Calculated properties

non-crystalline In-Zn oxide of metal composition In:Zn = 1:1, O atom (bonded to 2 In and 1 Zn; 1.80 Å from the defect) at an O vacancy holding one H (charge +1; as H on metal; the missing O was bonded to 3 In and 1 Zn; nearest metals In at 2.0 Å, In at 2.3 Å, In at 2.5 Å, Zn at 2.6 Å and Zn at 2.6 Å) by HSE06 on r²SCAN geometries (remark: such values missed their lab check; a learned potential made the glass) -> quadrupole coupling C_Q of ¹⁷O 4.39 MHz